Calculated properties

- bare (-111)-oriented monoclinic HfO2 surface, one impact of a neutral 25 eV Ar atom, incident at 75° from the normal, on a line that passes 1.67 Å from Hf 0.9 Å below the top and 1.94 Å from O 0.4 Å below the top, slab at 0 K, depths below the host's highest atom, negative above it: r2SCAN molecular dynamics (remark: one trajectory, not a mean) depth coordinate of the projectile at time 1.2 fs -3.15 Å, depth coordinate of the projectile at time 7.1 fs -2.98 Å, depth coordinate of the projectile at time 13 fs -2.81 Å, depth coordinate of the projectile at time 18.9 fs -2.64 Å, depth coordinate of the projectile at time 24.8 fs -2.47 Å, depth coordinate of the projectile at time 30.7 fs -2.30 Å
- a-InGaZnO (In:Ga:Zn = 1:4:1), Ga atom (with a share of the trapped electrons; neighbours O at 1.88, 1.94, 1.96 and 2.03 Å; nearest metal Ga at 2.57 Å; 4.29 Å from the defect) at interstitial H (charge -1; as a hydroxyl; nearest metals Ga at 2.4 Å, In at 2.4 Å, Ga at 2.5 Å, Zn at 2.6 Å and Ga at 2.7 Å): LAK ΔSCF on r2SCAN geometries (remark: not checked against measurements; a learned potential made the glass; metals trap two of the electrons, and in HSE06 such forms are almost never as stable as charge +1; without the cell's charged background, about 0.2 eV higher per unit of positive charge) EB(Ga 2p) − ⟨EB(Ga 2p, defect-free film)⟩ 0.04 eV
- non-crystalline CaMgSi2O6, reaction Si-O + HF → Si-F + H-O of one molecule with one Si-O bond, at one 1.62 Å bond picked for a low transition state, with the attacked Si bonded to 4 O, and the leaving O to 1 Si and 2 Mg at angles of 110° and 120° to the bond: r2SCAN on r2SCAN+rVV10 geometries (remark: the same calculation in r2SCAN+rVV10 missed its lab check on reaction energies; a learned potential made the glass; other bonds change too; the search is unsure in glasses with a metal; the attacked bond doesn't fully break) reaction energy relative to the gas-phase molecule and the pristine glass (negative = exothermic) -0.61 eV
- gas-phase ion-pair formation e⁻ + Sc(NH2)(OiPr)2 → Sc(NH2)(OiPr)⁺ + OiPr⁻ + e⁻: r2SCAN-D4//ωB97X-D3(BJ) (remark: not checked against measurements) thermochemical threshold at 0 K 8.72 eV
- m-HfO2(001)/a-SiO2 heterostructure, Si atom (bonded to 3 O at 1.62 to 1.66 Å and 1 Si at 2.36 Å; 1.6 Å from the defect's centre; 2.9 Å into the amorphous SiO2 from the interface) at an O vacancy (charge 0; 2.0 Å into the amorphous SiO2 from the interface) in a stack: r2SCAN ΔSCF on HSE06 geometries (remark: atoms' shifts narrowly missed their lab check; one small model of the interface; the frozen core made Si's shifts 12% too large in test molecules) Si 2p core-level shift relative to the same atom in the defect-free structure -1.12 eV
- bare Ir(111), band of the bend of CH bonded to two C and Ru (mixed with the bend of CH bonded to two C and Ir; the 2nd highest in wavenumber of 6 such; one mode per cell) at the reacting site after the step RuCp2 → Ru(C5H5)* + C5H5*, 1.0 nm² cell: rev-vdW-DF2 (remark: such values missed their lab check in r2SCAN+rVV10; the product may have lower forms) harmonic frequency ω 1246 1/cm
- manganese on Al sites in the Al3Sc(111) / N-terminated WC-type TaN(0001) coincidence interface, substituting on the most open Al site, one solute atom per 0.87 nm², matched at 1:4 surface cells, rotated by 0°, TaN strained by -1.6% and -1.6%: DFT (r2SCAN) (remark: not checked against measurements; an idealized interface, with no sites tried inside the TaN) segregation energy relative to a substitutional site in bulk Al3Sc (negative = favorable segregation) -0.03 eV
- adsorbed P(CH3)3 on the Al/Cu-terminated (001) facet of the η2 phase of CuAl (lattice parameters a > c > b): optB88-vdW//rev-vdW-DF2 (remark: the same calculation in rev-vdW-DF2 missed its lab check) Ead (negative = bound) -1.42 eV, E_f [CH4(g)/PH3(g)/H2(g) reference] -0.08 eV
- Co(CO)4(ads) → Co(CO)3(ads) + CO(ads) on CoSi2(111) (Si termination, Cl precoverage 8.1 nm⁻²), 1.12 nm² cell: r2SCAN+rVV10//rev-vdW-DF2 (remark: the same calculation in rev-vdW-DF2 missed its lab check on clean surfaces' barriers; the surface itself rearranges) reaction barrier measured from the adsorbed reactant 1.00 eV, transition-state energy referenced to the vapor-phase reactant 0.60 eV
- interstitial Ag in amorphous AlN, charge 0, mean over cells: PBEsol on r2SCAN geometries (remark: not checked against measurements; a learned potential made the glass; charge or spin leaves the guest in some cells; may be too low, as a lower state was found; a lower path may be missing) diffusion barrier for 10 Å of travel starting at the global-minimum site 2.84 eV
- the gas-phase ligand exchange GeCl4 + SiF4 → GeCl3F + SiClF3: ωB97X-D3(BJ) entropy change from separated reactants to the transition state on the singlet potential energy surface at 298 K and 1 bar -152.7 J/(mol K), ΔZPVE from the separated reactants to the singlet TS 1.5 kJ/mol
- Al7BN8 (#8), niobium-for-aluminum substitution, an ordered alloy, on the 4b site with 4 N neighbours at a mean 1.90 Å: r2SCAN with HSE06 band edges (remark: such peaks were too low in GaN) PL band maximum ħω_max for radiative capture of a VBM hole in charge state +1 1.79 eV
- alpha-cristobalite SiO2 (101) surface carrying 4.9 × 10¹⁴ single silanols/cm², band of the umbrella of CH3 bonded to C (mixed with the wag of CH2 bonded to C and N; 8 modes per cell) at the reacting site after the step O-H* + Hf(NEt2)4 → O-Hf(NEt2)3* + HNEt2, 1.6 nm² cell: r2SCAN+rVV10 (remark: the product may have lower forms) share of the assigned vibration in the band 61 %
- transition state of the gas-phase ligand exchange Pt(CH3)3Cp + SiH3N(CH3)2 → Pt(N(CH3)2)(CH3)2Cp + SiH3CH3, singlet path: ωB97X-D3(BJ) d(Si–C) of the forming bond 2.11 Å, MBO(Si···C) for the bond being formed 0.73
- clean MgO(100) slab, C atom (bonded to 3 H and N; one of 2 alike) of intact adsorbed SiH3(NMe2), coverage 0.71 per nm²: HSE06 ΔSCF on r2SCAN+rVV10 geometries (remark: not checked against measurements) core-level C 1s binding-energy shift (relative to C bonded to 3 H and N in gaseous SiH3(NMe2)) -1.54 eV
- wurtzite gallium(III) nitride (#186), complex formed by an indium-for-gallium substitution and lithium in an interstitial position, charge +1, atom: N with 1 Li at 1.89 Å, 3 Ga at 1.97 to 1.99 Å and 1 In at 2.12 Å, 1.9 Å from the defect: HSE06 ΔSCF on r2SCAN geometries (remark: such values missed their lab check) N 1s core-electron binding energy shift (ΔCEBE) relative to the pristine lattice 0.43 eV
- Si-O bond breaking by F⁻ in the water-solvated Si(OSiH3)(CH3)2-OSiH3 cluster model of a low-dielectric-constant organosilicate, 3 further explicit waters, etchant at 1 mol/L, associative path: ωB97M-V/SMD//B3LYP-D4 (remark: this method missed its lab check) gas-phase electronic contribution to the activation free energy at 25 °C -68.6 kJ/mol, solvation part of ΔG_act (continuum model, T = 25 °C) 73.9 kJ/mol, ZPE contribution to ΔG‡ at 25 °C 12.7 kJ/mol, ΔH_therm contribution to ΔG‡(25 °C) -5.1 kJ/mol, −TΔS‡ at 25 °C 69.4 kJ/mol
- Si vacancy defect near the (111) Si/SiO2 interface, 8.0 Å into the Si from interface 1, at a site bonded to 4 Si: hybrid DFT (HSE06) (remark: one site in one model; this method missed its lab check) thermodynamic transition level ε(0/-2) relative to the Si valence band maximum 0.85 eV, depth of the (0/-2) transition level below the Si conduction band edge 0.28 eV, thermodynamic transition level ε(0/-2) relative to the valence band maximum of amorphous SiO2 4.35 eV, depth of the (0/-2) defect level below the conduction band edge of amorphous SiO2 3.12 eV
- amorphous In2O3, In atom (bonded to 4 O at 2.08 to 2.13 Å), defect-free, quenched sample 7: r2SCAN with semicore states (remark: such values missed their lab check, which had only other elements; a learned potential made the glass) quadrupole coupling constant C_Q of ¹¹⁵In 337 MHz
- InAs (F-43m), in shear on (110) along [1-10], other stresses relaxed: DFT (r2SCAN) τ_true at shear strain γ = 21% 3.30 GPa, τ_true at shear strain γ = 24.5% 3.66 GPa, τ_true at shear strain γ = 28% 3.98 GPa, τ_true at shear strain γ = 31.5% 4.26 GPa, τ_true at shear strain γ = 35% 4.46 GPa, τ_true at shear strain γ = 38.5% 4.58 GPa
- the gas-phase protolysis TaBr5 + (CH3)2NNH2 → Ta(CH3N(CH3)NH)Br4 + HBr: transition-state theory with Eckart tunneling on ωB97M-V//ωB97X-D3(BJ) (remark: this method missed its lab check on rates; overstated, as the saddle lies below the reactants) log10 of the bimolecular rate constant in cm³/(molecule·s) at 100 °C (high-pressure limit) -14.8, log10 of the bimolecular rate constant in cm³/(molecule·s) at 200 °C (high-pressure limit) -15.0, log10 of the bimolecular rate constant in cm³/(molecule·s) at 300 °C (high-pressure limit) -15.0, log10 of the bimolecular rate constant in cm³/(molecule·s) at 400 °C (high-pressure limit) -15.1
- Ga7AlAs8 (F-43m), W on Al's site, an ordered alloy: r2SCAN with HSE06 band edges zero-phonon line energy E_ZPL for capture of a hole by the defect with charge 0 0.95 eV, E_rel (h⁺ capture at q = 0) 0.06 eV, PL FWHM (300 K, hole capture, initial charge 0) 0.13 eV
- Al(ads) on Rh(211) predosed with Al to 5.6 atoms per nm², 1.07 nm² cell: optB88-vdW//rev-vdW-DF2 (remark: the same calculation in rev-vdW-DF2 missed its lab check on clean surfaces) formation energy against Al(s) -1.40 eV, change in E_ads with respect to the pristine surface (positive = less strongly bound) 0.76 eV
- β-Si3N4(0001) with 6.0 NH2 and 6.0 NH per nm², gain peak (mostly the antisymmetric C-H stretch of CH3 bonded to C) in the infrared difference spectrum (after less before, reacting groups only, field normal to the surface, 20 cm-1 line width) of the step N-H* + Mo(NtBu)2(NMe2)2 → N-Mo(NtBu)2(NMe2)* + HNMe2, 1.5 nm² cell: r2SCAN+rVV10 (remark: not checked against measurements; the product may have lower forms) per-cell gain in infrared absorption intensity, given as that of one equally tall line 49 km/mol
- β-gallia (#12), complex formed by a magnesium-for-gallium substitution and interstitial gallium, in its lowest form at each charge: DD-r2SCAN (remark: not checked against measurements) Ω_rel for q = +2 with EF at the valence-band maximum 10.7 Å³, V_rel (q = +2, EF = CBM) 25.0 Å³, gradient of formation energy against tensile biaxial strain, (001) plane, charge +2, p-type limit (EF at VBM) -31 meV/%, dE_f/dε (uniaxial stress ∥ [100], tensile ε > 0, q = +2, EF = E_VBM) -53 meV/%
- zinc-blende gallium(III) arsenide, complex formed by a silicon-for-arsenic substitution and a missing gallium atom, net spin 0 μB at charge -2 and 1 μB at charge -3: DD-r2SCAN (remark: the pair isn't bound at some charges; such barriers missed their lab check, and real ones can be far lower) ΔEb for electron capture, q = -2 (classical, from potential energy curves along the configuration coordinate) 0.02 eV, Marcus electron-capture barrier, q = -2 0.02 eV, Marcus hole-capture barrier, q = -3 1.56 eV
- PtSSe over PtS2 (Se, Pt and S planes from the bottom up) under AbC AcB-to-AbC BaC sliding, sites lettered from the bottom, anions in capitals, strained to a common lattice: DFT (LDA) (remark: not checked against measurements) unit-cell parameter 3.555 Å, Δ(V_vac,top − V_vac,bottom) -252.6 mV, 2D ferroelectric polarization (half the magnitude of the out-of-plane dipole change per area on switching) 1.118 pC/m, interlayer sliding barrier, starting from the AbC AcB stacking 40.71 meV per unit cell, area-normalized sliding barrier from AbC AcB stacking 3.719 meV Å⁻², interlayer sliding barrier, starting from the AbC BaC stacking 21.20 meV per unit cell
- O-covered InP(110) at a coverage of 24.5 O atoms/nm², starting from the clean surface, 1.47 nm² cell: r2SCAN+rVV10 (remark: a rebuilt layer, which a real surface needn't reach; from a provisional projection) mean ICOHP(O–In) for added O with 1 In and 1 P neighbours -4.49 eV, ICOBI O–In bond order averaged over added O with 1 In and 1 P neighbors 0.53, ⟨ICOHP⟩_O–P for added O bonded to 1 In and 1 P -11.35 eV, mean ICOBI bond order per O–P bond for added O bonded to 1 In and 1 P 0.92
- amorphous indium-gallium oxide (1:5 In:Ga), O atom (neighbours Ga at 1.91 Å (which has 5 O), Ga at 1.93 Å (5 O), Ga at 1.94 Å (5 O)), defect-free, quenched sample 8, 1 eV broadening, energy scale calibrated to ZnO's measured peak: r2SCAN with a full core hole (remark: not checked against measurements; a learned potential made the glass) peak absorption cross section at the oxygen K edge (1st peak out of 4) 0.89 Mb, O K-edge absorption cross section at the 2nd of 4 peaks 0.83 Mb, oxygen K-edge X-ray absorption cross section at peak 3 of 4 1.00 Mb, absolute height of the 4th of 4 oxygen K-edge XAS peaks 0.47 Mb
- 4H-SiC (P63mc), Si on C's site next to a vacancy of C, on the quasi-cubic site of C and the quasi-cubic site of C, net spin 1 μB at charge -1 and 0 μB at charge -2: DD-r2SCAN (remark: the same atoms are lower as another defect; it has rearranged away from the named sites) configuration-coordinate difference ΔQ between the q = -1 and q = -2 equilibrium geometries 6.74 amu^½ Å, ΔR_max between charge states -1 and -2 1.15 Å
- hydrogen interstitial in low-density a-InGaZnO4 with a density of 5.24 g cm⁻³, charge +1, as a hydroxyl whose O is bonded to Zn at 2.00 Å, Zn at 2.06 Å, Zn at 2.11 Å, with the next O 1.76 Å from H: DFT (r2SCAN) (remark: a learned potential made the glass; this method's wavenumbers just missed their lab check) harmonic O–H stretch wavenumber 3275 1/cm, length of the O–H bond 0.987 Å, net charge on H by Bader partitioning 0.61 e
- amorphous gallium-zinc oxide (1:5 Ga:Zn), O atom (bonded to 2 Ga and 1 Zn; 3.36 Å from the defect) at an O vacancy (charge 0; the missing O was bonded to 1 Ga and 3 Zn; nearest metals Zn at 1.6 Å, Ga at 1.6 Å, Zn at 2.4 Å, Zn at 2.4 Å and Ga at 3.2 Å): DFT (r2SCAN) (remark: not checked against measurements; a learned potential made the glass; with the core hole its sign may differ) initial-state ΔBE(O 1s) vs. the O mean in the defect-free film -0.21 eV, initial-state O 1s core-level binding energy shift relative to the same atom in the defect-free structure -0.31 eV